TaNbC$_{2}$ in P4/mmm was studied in DFT-PBE, where its ΔH$_{mix}$ relative to TaC (Fm-3m) and NbC (Fm-3m) equals -3.180 meV per atom.